crystal & space group & case & functional & remark & result \\
\hline
MgCdZnO$_3$ & Cm, no. 8 & - & GGA-PBEsol & - & hole mass (harmonic mean over directions) 0.577 m_e \\
Sn$_2$Ge$_2$S$_3$Te & Pm, no. 6 & - & rev-vdW-DF2 & - & hole mass (harmonic mean over directions) 0.923 m_e \\
Mn$_2$NbVO$_7$ & Cm, no. 8 & - & r²SCAN+rVV10 & - & hole mass (harmonic mean over directions) 1.347 m_e; largest spin moment on one atom 3.922 μB \\
Ga$_2$AlIn$_3$P$_4$As$_2$ & Cm, no. 8 & - & GGA-PBEsol & - & hole mass (harmonic mean over directions) 0.140 m_e; shear modulus (Hill average) 37.01 GPa; Young's modulus (Hill average) 94.47 GPa; highest zone-centre vibration of the computed cell 417.7 cm⁻¹; energy of mixing from GaAl2P2As and GaIn2P2As in the Cm structure 5.757 meV/atom; Poisson's ratio (Hill average) 0.276 \\
ordered Sn$_{0.75}$Si$_{0.25}$S$_2$ & C2, no. 5 & - & GGA-PBE & doubtful & hole mass (harmonic mean over directions) 2.651 m_e \\
GeSb$_2$Se$_4$ & R3m, no. 160 & - & optB88-vdW & - & hole mass (harmonic mean over directions) 0.218 m_e \\
GeBi2Te4 & R-3m & sheet, 2 layers & DFT-LDA & - & hole mass (harmonic mean over directions) 0.207 m_e \\
Cd$_3$MgZn$_2$S$_4$Se$_2$ & P3m1, no. 156 & - & DFT-LDA & - & hole mass (harmonic mean over directions) 0.316 m_e; energy of mixing from Cd3Zn3S4Se2 and Cd3Mg3S4Se2 in the P3m1 structure 13.99 meV/atom \\
YInN$_2$ & P3m1, no. 156 & - & GGA-PBE & - & hole mass (harmonic mean over directions) 2.547 m_e \\
InGa$_4$AsP$_4$ & I$\bar{4}$, no. 82 & - & GGA-PBEsol & - & hole mass (harmonic mean over directions) 0.169 m_e; energy of mixing from InGa4As5 and InGa4P5 in the I-4 structure 1.623 meV/atom \\
orthorhombic GeSe & - & freestanding sheet, 3-layer stack & RPBE & doubtful & hole mass (harmonic mean over directions) 0.231 m_e \\
Al$_3$As$_2$Sb & I$\bar{4}$m2, no. 119 & - & r²SCAN & - & hole mass (harmonic mean over directions) 0.244 m_e \\
ordered InSe$_{0.5}$S$_{0.5}$ & P6$_3$mc, no. 186 & freestanding sheet, 3-layer stack & r²SCAN & - & hole mass (harmonic mean over directions) 4.152 m_e \\
WSSe & Cm, no. 8 & - & DFT-LDA & - & hole mass (harmonic mean over directions) 0.713 m_e \\
ordered Mg$_{0.75}$Zn$_{0.25}$Se & P$\bar{4}$3m, no. 215 & - & GGA-PBEsol & - & hole mass (harmonic mean over directions) 0.415 m_e; shear modulus (Hill average) 17.07 GPa; Young's modulus (Hill average) 46.12 GPa; highest zone-centre vibration of the computed cell 305.0 cm⁻¹; energy of mixing from ZnSe and MgSe in the F-43m structure 11.88 meV/atom; Poisson's ratio (Hill average) 0.351 \\
Sn2S3Se & Cm & sheet, 4 layers & r²SCAN+D3(BJ) & doubtful & hole mass (harmonic mean over directions) 0.480 m_e \\
In2Ga3AlSb2As4 & Cm & - & r²SCAN & doubtful: the gap is so narrow that the bands may be inverted & hole mass (harmonic mean over directions) 0.081 m_e \\
YScInN$_3$ & I4mm, no. 107 & - & AM05 & - & hole mass (harmonic mean over directions) 0.367 m_e \\
YScAl$_2$O$_6$ & Imm2, no. 44 & - & optB86b-vdW & - & hole mass (harmonic mean over directions) 1.160 m_e \\
TaAsO$_5$ & C2/c, no. 15 & - & r²SCAN & doubtful & hole mass (harmonic mean over directions) 3.151 m_e \\
Bi2Sb2S3Te3 & C2/m & sheet, 1 layer & revTPSS & - & hole mass (harmonic mean over directions) 0.750 m_e \\
BiSbTeSe$_2$ & R3m, no. 160 & - & DFT-LDA & doubtful: the gap is so narrow that the bands may be inverted & hole mass (harmonic mean over directions) 0.129 m_e \\
B2O3 & R-3c & sheet, 4 layers & DFT-LDA & - & hole mass (harmonic mean over directions) 1.270 m_e \\
ordered Hf$_{2.5}$Zr$_{0.5}$N$_4$ & I$\bar{4}$, no. 82 & - & GGA-PBEsol & doubtful & hole mass (harmonic mean over directions) 1.259 m_e \\
Pb$_5$SnO$_6$ & Pm, no. 6 & - & rVV10 & - & hole mass (harmonic mean over directions) 1.758 m_e \\
Sc$_2$InAlN$_4$ & R$\bar{3}$m, no. 166 & - & DFT-LDA & - & hole mass (harmonic mean over directions) 0.633 m_e \\
HfZrS$_2$Se$_2$ & P2/m, no. 10 & freestanding sheet, 2-layer stack & GLLB-SC & - & hole mass (harmonic mean over directions) 0.229 m_e \\
1T-SnSe2 & P-3m1 & - & MS2 & - & hole mass (harmonic mean over directions) 0.977 m_e \\
La$_2$YLuO$_6$ & P3m1, no. 156 & - & GGA-PBEsol & doubtful & hole mass (harmonic mean over directions) 1.193 m_e \\
3R-WS$_2$ & - & freestanding sheet, layer count 1 & revTPSS & doubtful & hole mass (harmonic mean over directions) 0.400 m_e \\
MgCdZn2O4 & Amm2 & - & GGA-PBEsol & - & hole mass (harmonic mean over directions) 0.481 m_e; shear modulus (Hill average) 27.31 GPa; Young's modulus (Hill average) 75.86 GPa; highest zone-centre vibration of the computed cell 572.1 cm⁻¹; energy of mixing from MgZnO2 and CdZnO2 in the Cmmm structure 14.41 meV/atom; Poisson's ratio (Hill average) 0.389 \\
ordered Cs$_{0.5}$Li$_{1.5}$S & P$\bar{3}$m1, no. 164 & - & mBJ & - & hole mass (harmonic mean over directions) 3.443 m_e \\